DFT results

formula, symmetry, theory, heat of formation [eV per atom]
EuSmB4C8, #123, PBE+U, 1.0